Simulation summary

ordered NbSe0.75S0.25 (P-6m2), external pressure of 5 GPa | r2SCAN meta-GGA (remark: doubtful: the average over energy may be far from the value at the Fermi level itself, and can even change the other way) | D(E) averaged from about 0.2 eV below to about 0.2 eV above EF: 0.484 states/eV per atom
NiSn2 (Fm-3m) | SCAN (remark: doubtful: the k-mesh, or the interpolation on it, may be too coarse) | D(E) averaged from about 0.4 eV below to about 0.4 eV above EF: 0.417 states/eV per atom
ordered CdSi0.5Ge0.5P0.5Sb0.5As (P1) | DFT (PBEsol) | formation energy: -0.05 eV atom⁻¹
Y2AgGa (Amm2) | DFT (PBEsol) | volume: 23.3 Å³/atom
AlSb3S2Se4 (Cm) | LMBJ | electron effective mass m*: 0.65 m0
LaTi3 (Cmmm) | HSE06 hybrid DFT (remark: doubtful: it relaxed to a cell whose proportions differ from the given one's by over 8%) | volume: 20.5 Å³/atom
ordered MgMnSi0.25Ge0.75 (I4mm) | r2SCAN meta-GGA | formation energy: -0.25 eV atom⁻¹
laurite (ruthenium disulphide), external pressure of 3 GPa | PBE0 | calculated bandgap: 2.53 eV [measured: RuS2 (pyrite, Pa-3) at ambient pressure: band gap = 1.3 eV (indirect, approximate, optical absorption)]
ordered Sn0.625Si0.375 (Cm) | optB88-vdW (remark: doubtful: it includes the strain energy of another functional's geometry) | formation energy: 0.15 eV atom⁻¹
Co5Ni (P4/mmm) | HSE06 hybrid DFT | volume: 11.3 Å³/atom
ReB2 (rhenium diboride) (P6_3/mmc) | HISS | volume: 8.7 Å³/atom
BiInSe2 (R3m) | DFT-LDA (remark: doubtful: it includes the strain energy of another functional's geometry) | formation energy: -0.28 eV atom⁻¹
Pb2AlNbO6 (Fm-3m) | PBEsol0 | calculated bandgap: 4.61 eV
Hf4SeS (P-6m2) | r2SCAN meta-GGA | intrinsic resistivity at 300 K: 64.1 μΩ-cm
ordered MgS0.2Se0.8 (Immm), external pressure of 4 GPa | r2SCAN meta-GGA | calculated bandgap: 2.56 eV
TaSb2 (tantalum diantimonide) (P4/nmm) | TPSS | D(E) averaged from about 0.2 eV below to about 0.2 eV above EF: 0.565 states/eV per atom
SnSe2 (tin(IV) selenide) (I-42d) | GAM | wavenumber of the lowest-lying optical phonon at the Brillouin zone centre (negative if imaginary): 39.57 cm-1
Be5MgS4Te2 (P3m1) | r2SCAN meta-GGA | volume: 18.5 Å³/atom
Hf2Co3Al (Cmmm) | DFT (PBEsol) | formation energy: -0.44 eV atom⁻¹
CaAg2Ge (R-3m) | r2SCAN meta-GGA | calculated bandgap: 0.00 eV
ordered GaP0.2As0.8 (I-4m2), -0.8% equibiaxial strain in (001) | PET-MAD-S 1.6 (machine-learned potential) | energy relative to the unstrained structure: 0.983 meV atom⁻¹ | mean in-plane stress σ∥ (positive = tensile): -0.890 GPa
SrAgSn3 (I4mm) | PET-OMat-S (machine-learned potential) | formation energy: -0.33 eV atom⁻¹
CsAlS2 (C2/c), +2.4% uniaxial strain parallel to [010] | rev-vdW-DF2 | volume: 31.1 Å³/atom
Sc3GeO (Pm-3m), on the lattice of Sc3SnO | r2SCAN meta-GGA | nearest-neighbor distance averaged over all atoms: 2.400 Å | mean distance d_avg of the 12 nearest atoms from the Ge site: 3.135 Å
AgSnSb2 (Cmmm) | HSE06 hybrid DFT | wavenumber of the lowest-lying optical phonon at the Brillouin zone centre (negative if imaginary): -107.2 cm-1
Hg2AlBiO6 (R3) | MACE-MPA-0 (machine-learned potential) | wavenumber of the lowest-lying optical phonon at the Brillouin zone centre (negative if imaginary): 60.04 cm-1
ordered ZnSi0.75Ge0.25N2 (P1) | HSE12s (remark: doubtful: it includes the strain energy of another functional's geometry) | enthalpy of mixing ΔH_mix from the Pna21 end members ZnSiN2 and ZnGeN2: 3.861 meV atom⁻¹
LuNbO4 (Cmcm) | DFT (PBEsol) | electron effective mass m*: 0.89 m0
InAl2P3 (I-4m2) | GFN1-xTB (tight binding) | volume: 23.1 Å³/atom
L12 trinickel aluminide, +1.2% equibiaxial strain in (110) | r2SCAN meta-GGA | volume: 11.1 Å³/atom
LuSc3N4 (P-43m) | DFT (PBEsol) | harmonic mean of the directional hole effective masses: 1.622 m0 | VRH shear modulus G: 42.61 GPa | modulus of elasticity (Hill average): 116.4 GPa | C11: 173.6 GPa | C12: 129.8 GPa
In3IrAu2 (P4/mmm) | rMS-RPBEl | volume: 18.7 Å³/atom